PBE predicts that vanadium molybdenum cobalt silicide (VMoCo2Si2) (P-4m2, No. 115) (4.5 GPa) has a mean atomic volume of 13.4 Å3/atom.
PW91 gives YSc4N5 (I4/m) (+2% biaxial strain in the (110) plane, other dimensions held) a theoretical band gap of 0.00 eV.